DFT results

| compound | symmetry | system | method | result | experimental value |
|---|---|---|---|---|---|
| CoMnSnTi | F-43m | - | HISS | calculated smallest direct gap 1.877 eV; shear modulus (Hill average) 146.1 GPa; Young's modulus (Hill average) 355.9 GPa; elastic constant C11 393.0 GPa; elastic constant C12 119.6 GPa; elastic constant C44 152.7 GPa | - |
| distrontium silicate (Sr₂SiO₄) | Fddd | - | hybrid DFT (HSE06) | calculated smallest direct gap 5.926 eV; shear modulus (Hill average) 33.71 GPa; Young's modulus (Hill average) 89.90 GPa; Poisson's ratio (Hill average) 0.334; longitudinal speed of sound in a polycrystal 5.675 km/s; transverse speed of sound in a polycrystal 2.836 km/s | - |
| Ag₂BiGaO₄ | P-3m1 | - | WC | calculated smallest direct gap 1.572 eV | - |
| Ga₂SnTe | I-42d | - | evGW0@r2SCAN | calculated smallest direct gap 0.826 eV | - |
| SnC | P63mc | - | DFT (LDA) | calculated smallest direct gap 1.082 eV | - |
| YScIn2N4 | R-3m | +1.6% uniaxial strain along [0001], other dimensions held | hybrid DFT (HSE06) | calculated smallest direct gap 2.940 eV | - |
| wurtzite gallium(III) nitride | - | - | AM05 | calculated smallest direct gap 1.973 eV | band gap = 3.39 eV (2H, direct) |
| HfS₄Zr | P2/m | (001) biaxial strain, ε_∥ = -2.4%, ε_⊥ = 0 | r2SCANh | calculated smallest direct gap 1.722 eV | - |
| AtBiS | P2₁/m | - | HSE03 | calculated smallest direct gap 2.121 eV | - |
| Hg3NCl3 | Pm | - | WC | calculated smallest direct gap 0.723 eV | - |
| Ag2Al2Se3Te | C2 | -2% biaxial strain in the (001) plane | hybrid DFT (HSE06) | calculated smallest direct gap 2.258 eV | - |
| AgAuBr₂Cl₂ | P-1 | under biaxial strain of -1.5% in the (001) plane | HSE03 | calculated smallest direct gap 1.207 eV | - |
| Au2GaAlO4 | Pmma | - | DFT (r2SCAN) | calculated smallest direct gap 0.691 eV | - |
| CdCN2 | R-3m | +1% biaxial strain in the (0001) plane, other dimensions held | GW (G0W0 from HSE06) | calculated smallest direct gap 4.192 eV | - |
| HfTi4S10 | C2/m | - | hybrid DFT (HSE06) | calculated smallest direct gap 0.955 eV | - |
| scheelite-type hafnium orthosilicate | - | - | hybrid DFT (HSE06) | calculated smallest direct gap 6.885 eV | - |